Computed values

We ran HSE06 on r²SCAN geometries on a Ga atom (bonded to 4 O at 1.81 to 1.86 Å) (the highest in coupling of 3 such) in amorphous InGaZnO4 of low density (5.53 g/cm³) (defect-free, quenched sample 1) (remark: such values missed their lab check; a learned potential made the glass) and found that its nuclear quadrupole coupling constant C_Q of ⁷¹Ga is 13.2 MHz.